Computed values

ωB97X-D3(BJ) predicts that gaseous Ru(allyl)I(CO)3 (name: (allyl)tricarbonyliodoruthenium) has a Hirshfeld partial charge on ruthenium of 0.30 e, a Hirshfeld partial charge on the allyl moiety of -0.04 e, a Hirshfeld partial charge on iodine of -0.28 e, a min. signed Hirshfeld charge on one CO ligand of -0.01 e and a Hirshfeld charge of the most positive CO ligand of 0.01 e.
ωB97M(2)//PBE0-D3(BJ) gives the gas-phase reaction GeF4(NCMe) → GeF4 + MeCN (NCMe: acetonitrile) (remark: not checked against measurements) a BDE_298 of 26.0 kJ mol⁻¹.
scalar-relativistic PBE0 predicts that the calcium–zinc neutral-atom pair in isolation (lowest-energy electronic solution found, vs. two non-interacting atoms) (remark: not checked against measurements) has an interaction energy ΔE_int at 3 Å of 0.086 eV and an interaction energy ΔE_int at 3.25 Å of -0.046 eV.
scalar-relativistic MP2 gives the molybdenum–barium neutral-atom pair in isolation (lowest-energy electronic solution found, vs. two non-interacting atoms) (remark: not checked against measurements) an interaction energy ΔE_int at 0.35 Å of 8804.8 eV, an interaction energy ΔE_int at 0.4 Å of 6070.7 eV, an interaction energy ΔE_int at 0.45 Å of 4377.2 eV, an interaction energy ΔE_int at 0.5 Å of 3249.6 eV, an interaction energy ΔE_int at 0.6 Å of 1854.9 eV and an interaction energy ΔE_int at 0.7 Å of 1074.2 eV.
rev-vdW-DF2 gives OH(ads) on Ir(111) a net Bader charge of the adsorbate of -0.39 e, a Δφ on adsorption at 1.03 nm² per adsorbate of -0.20 eV and a maximum harmonic vibrational wavenumber of the adsorbate of 3523 1/cm.
r2SCAN+rVV10 predicts that SiH2(NMe2)2 adsorbed on bare monoclinic ZrO2(-111) (0.75 intact molecules per nm²) (remark: not checked against measurements) has an adsorption energy E_ads (negative = exothermic) of -2.21 eV.
transition-state theory on HSE06-D3(BJ)//r2SCAN+rVV10 predicts that the reaction Si(OH)(OtBu)3 → C12H27O4Si* + H* (by O-H scission, opening one of the surface's Si-O bonds; Si(OH)(OtBu)3 = tris(tert-butoxy)(hydroxy)silane) on methylated a-SiO2 (SiOCH model) with 2.8 Si-CH3 and 1.4 OH per nm² (1.45 nm² surface unit cell, gas-phase pressure of 10 Pa) (remark: r2SCAN+rVV10 missed its lab check on sticking probabilities; a lower path may exist; one patch of a glass that a learned potential made; the slab may have a lower form; with estimated vibrations) has a log10 of the site-normalised net rate (s⁻¹) at 150 °C, parallel reactions not considered of -8.4, a log10 of the site-normalised net rate (s⁻¹) at 250 °C, parallel reactions not considered of -7.6, a log10 of the site-normalised net rate (s⁻¹) at 350 °C, parallel reactions not considered of -7.1 and a log10 of the site-normalised net rate (s⁻¹) at 450 °C, parallel reactions not considered of -6.7.
LDA gives a MoS2/WS2/MoS2 trilayer with AbA BcB AbA stacking (bottom to top) (sites labeled bottom to top, uppercase for anions and lowercase for cations, strained to the same lattice parameter) (remark: not checked against measurements; the LDA lacks long-range dispersion) a layer-layer binding energy per vdW interface of 12.24 meV/Å².
r2SCAN+rVV10 gives 1,2,4-triazole adsorbed on β-Si3N4(0001) with 6.0 NH2 and 6.0 NH per nm² (0.67 intact molecules per nm²) (remark: not checked against measurements) an adsorption energy E_ads (negative = exothermic) of -0.70 eV.
PBEsol ΔSCF on r2SCAN geometries gives the H–N complex (H_i–N_O) in hexagonal La2O3 [P-3m1, no. 164] (charge 0, on the O site with 6 La at 2.73 Å, atom: O with 4 La at 2.33 to 2.44 Å, 4.8 Å from the defect) (remark: such values missed their lab check) an oxygen 1s core-electron binding energy minus its value at the same site in the defect-free lattice of 0.08 eV and an O 1s XPS chemical shift vs. the mean of all oxygen sites in the defect-free crystal of 0.21 eV.
transition-state theory on r2SCAN+rVV10 predicts that the reaction NH2* + H2S → SH* + NH3 (surface group's replacement) on NH2/H-terminated AlN(10-10) (one NH2 per surface Al, one H per surface N) (0.93 nm² supercell) (remark: not checked against measurements) has a log10 of the rate constant of crossing the barrier in s⁻¹ (from an intermediate, 300 °C) of 2.2 and a log10 of the rate constant of crossing the barrier in s⁻¹ (from an intermediate, 400 °C) of 3.7.
PBE0-D3(BJ)//ωB97X-D3(BJ) gives the reactant complex of the gas-phase reaction Zr(N(CH3)2)4 + Si(OH)(NH2)3 → Zr(OSi(NH2)3)(N(CH3)2)3 + HN(CH3)2 (singlet; second reactant: a molecular model of a silanol on nitride; surface modeled: silicon nitride) (remark: not checked against measurements) a H − H(separated reactants) at 298 K of -66.2 kJ mol⁻¹.
RPBE predicts that interstitial H at the B20 CoSi(001)/N-terminated TiN(111) interface (one solute atom per 1.15 nm², with TiN strained 1.5% and -2.4% to fit a 6:15 surface-cell match at 0° rotation) (remark: not checked against measurements; an idealized interface, with no sites tried inside the TiN; the host has moments that may be an artifact; the interface was relaxed in a higher electronic state) has a most negative segregation energy from an interstitial site in bulk CoSi (negative if segregation is favoured) of -0.86 eV.
a collision-limit estimate on CCSD(T)//PBE0-D3(BJ) gives the gas-phase reaction Ta(NEt)H3 → Ta(NEt)H2 + H (remark: not checked against measurements) an upper bound on log10(k∞/s⁻¹) at 200 °C of -20.5, an upper bound on log10(k∞/s⁻¹) at 300 °C of -14.0 and an upper bound on log10(k∞/s⁻¹) at 400 °C of -9.4.
ωB97M-V/SMD//B3LYP-D4 predicts that the splitting of Zn(OH)(H2O)2-OZn(OH)(H2O)2 at the Zn-O linkage by aqueous HCl etchant (cluster model for IGZO, ITO and other In, Ga, Zn or Sn oxides) (microsolvated by 3 additional waters, etchant at 1 mol L⁻¹ with its components already associated, alternative to the lowest-energy path found, new group first adds to the metal) (remark: this method missed its lab check; rough, as a constrained structure stands in for a saddle; the metal has fewer neighbors than in many solids, so may react far more easily than its film; the metal may hold too few waters; ωB97M-V's barriers on metals are below measured ones; forms with a further bridge, which can be much lower, were left out) has a Δ‡G at 25 °C (greatest increase from the reactants or any preceding local minimum) of 56.0 kJ mol⁻¹.
transition-state theory on rev-vdW-DF2//r2SCAN+rVV10 predicts that the reaction CoCp2 → C10H9Co* + H* (by C-H scission; CoCp2 = bis(cyclopentadienyl)cobalt) at a full inhibitor layer of acetylacetone (enol) (bound by Hacac → C5H7O2* + ½ H2; 2.7 per nm²), less one molecule per cell, on bare Co(0001) (1.47 nm² cell, gas at 10 Pa) (remark: not checked against measurements; its electronic state is in doubt; with estimated vibrations) has an Arrhenius activation energy referenced to the adsorbed state at 250 °C of 0.51 eV, a lg(k/s⁻¹) for the reaction starting from the adsorbed state, 250 °C of 8.1, a log k_b (base 10, backward reaction, s⁻¹) at 250 °C of 6.0 and a log10 of the reactive sticking coefficient at 250 °C of 0.0.
r2SCAN + defect scattering theory gives the Sc self-interstitial in ScAl [Pm-3m, no. 221] (one host Al atom pushed out of its lattice position) (remark: not checked against measurements; may not be converged with the cell's size; less reliable, as a host atom has left its site; may depend on the cell's size; it's magnetic in only some functionals) a residual resistivity per atomic percent in the dilute limit of 35.6 μΩ cm per at.%.
r2SCAN predicts that L12 CuAu3 (r2SCAN lattice parameters and atomic positions) has an average Fermi velocity of 11.6 ×10⁵ m/s.
r2SCAN gives w-GaN with 6.25% Ge and 2.08% compensating vacancies on the cation sublattice (fully relaxed, one Ga44Ge3N48 SQS, uniform switching through the layered hexagonal (P6_3/mmc) structure) (remark: the same calculation in r2SCAN+rVV10 missed its lab check; real films switch at far lower fields) an intrinsic coercive field from the maximum slope of the switching path, forward of 37.7 MV/cm and an intrinsic coercive field from the maximum slope of the switching path, backward of 37.6 MV/cm.
r2SCAN predicts that substitutional Cl at the Al site of the Σ5 (310)[001] symmetric tilt grain boundary in CsCl-type RhAl (solute replacing Al at 0.7 Å from the GB plane, coverage of 1 atom per 0.84 nm²) (remark: not checked against measurements; the solute relaxes over 1 Å off that site) has a segregation energy relative to a substitutional site in bulk RhAl (negative = favorable segregation) of -2.34 eV.
r2SCAN+rVV10 gives WCl6 adsorbed on Ru(0001)-(2×2)-O with 0.25 ML O in hcp hollows (coverage 0.99 per nm², reacted: split into WCl4 (on O and Ru) and 2 × Cl (on Ru), 2 W-Cl bonds opened) a shortest bond length between an W atom of the adsorbate and an Ru atom of the surface of 2.53 angstrom, a shortest bond length between an Cl atom of the adsorbate and an Ru atom of the surface of 2.41 angstrom and a shortest bond length between an W atom of the adsorbate and an O atom of the surface of 1.75 angstrom.
BEEF-vdW on rescaled rev-vdW-DF2 geometries gives outward diffusion of N at the Al-terminated θ-CuAl2(001) surface (the most weakly bound atom of an adsorbed layer of 9.6 N atoms/nm² (7 per cell), with the others left on the surface, from its most stable site up to 2.15 Å deep to that on the surface) (remark: not checked against measurements; the layer reconstructs the surface, and other reconstructions may be lower; a whole plane shifted sideways, so it may depend on the slab's size; metastable, as a structure with another adatom moved lies lower; a lower route may have been missed) an overall classical barrier height (ZPE excluded) of 1.03 eV.
HSE06 at r2SCAN's lattice gives the Mg–C complex (Mg_Hf–C_O) in ordered Hf0.5Zr0.5O2 [Pc, no. 7] (polar orthorhombic phase, Hf and Zr in alternate (001) planes, charge +2, at a 3-fold site of O, C1 symmetry, local vibrational mode: the 2nd highest of 3, mainly a stretch of O-C) (remark: its lab check passed, but had no case like this) a harmonic vibrational frequency of 1257 1/cm.
a mean-field microkinetic model on r2SCAN+rVV10//rev-vdW-DF2 (worse than guessing on published processes) predicts that thermal-mode ALD of CoSi, step 1 CoH(PF3)4, step 2 Si2Cl6, step 3 H2, on the CoSi(100) growth surface with both Co and Si in the terminating layer (doses: 10 Pa for 2 s then 100 Pa for 10 s then 100 Pa for 10 s, with 5 s purges) (remark: this model missed its lab check; growth from the precursor alone may be false; the slab's lower magnetic state isn't used; no growth of CoSi, with solid Co2P favoured; that may be false, as this functional puts deposition too far uphill; not yet steady) has a net growth per cycle of cobalt at a deposition temperature of 100 °C of 0.00 atoms/nm² and a net growth per cycle of silicon at a deposition temperature of 100 °C of 0.011 atoms/nm².
HSE06 gives the Co–B complex (Co_i–B_Si) in c-Si (charge 0, spin 1, about C3v symmetry, nucleus: Co with 1 B at 2.17 Å and 9 Si at 2.44 to 2.79 Å, part of the defect and with the most spin) (remark: not checked against measurements) a quadrupolar coupling constant C_Q of ⁵⁹Co of -9.63 MHz and a η of 0.00.
r2SCAN on r2SCAN+rVV10 geometries gives a free-standing (-111) slab of monoclinic (P21/c) HfO2 with 6 cation layers (bare, defects per 44 Å²: 2 Dy on Hf and 1 V_O, dopant position: cation layer 1 (surface)) (remark: the same calculation in r2SCAN+rVV10 missed its lab check) a segregation energy from the film's middle (negative if favorable) of -1.174 eV per Dy.
B2GP-PLYP-D3(BJ)//ωB97X-D3(BJ) predicts that the gas-phase dissociative ionization e⁻ + Nb(NMe2)2 → Nb(NMe2)⁺ + NMe2 + 2 e⁻ (remark: not checked against measurements) has a 0 K thermochemical threshold energy of 9.65 eV.
rev-vdW-DF2 gives the reaction cyclo[C(CCH2)CCHCHCH]* → cyclo[C(C)CCHCHCH]* + CH2* on Ni/Si-terminated NiSi(111) (remark: the barrier may be too low, as DFT didn't follow the whole path) a length of the breaking C-C bond at the TS of 2.11 angstrom, a rigid-slab imaginary frequency at the first-order saddle point, given as a positive number of 213 1/cm, a q_ads(TS), net Bader charge of -2.44 e and a ZPE correction to E_a,fwd of -0.06 eV.
a collision-limit estimate on ωB97M(2)//PBE0-D3(BJ) gives the gas-phase reaction BH2(NHMe) → BH2 + NHMe (remark: not checked against measurements) an upper bound on log10(k∞/s⁻¹) at 200 °C of -44.9, an upper bound on log10(k∞/s⁻¹) at 300 °C of -33.7 and an upper bound on log10(k∞/s⁻¹) at 400 °C of -25.9.
harmonic transition-state theory on r2SCAN+rVV10//rev-vdW-DF2 predicts that surface decomposition of SiBrI* to SiBr* + I* on the Si termination of TiSi2(111) in the C54 phase (remark: the same calculation in rev-vdW-DF2 missed its lab check on barriers; no saddle, as the path falls straight to the products) has a base-10 logarithm of the forward reaction rate constant in s⁻¹ at 200 °C of 8.3, a base-10 logarithm of the forward reaction rate constant in s⁻¹ at 300 °C of 9.1, a base-10 logarithm of the forward reaction rate constant in s⁻¹ at 400 °C of 9.7 and a base-10 logarithm of the per-site reverse rate constant in s⁻¹ at 300 °C and unit coverages of 8.1.
r2SCAN with HSE06 band edges predicts that a Cr atom occupying a Ga lattice site in ZnInGaO4 [R3m, no. 160] (best-case growth conditions for incorporation, μ_Cr = -1.77 eV and μ_Ga = -0.8 eV with the elemental standard states as zero) (remark: an unsure finite-size correction; not checked against measurements) has an energy of formation for net charge +3 with the electron chemical potential at the VBM of -1.84 eV.
ωB97X-D3(BJ) gives gaseous HfCpF (name: (cyclopentadienyl)fluorohafnium) a vibrational zero-point energy of 2.325 eV.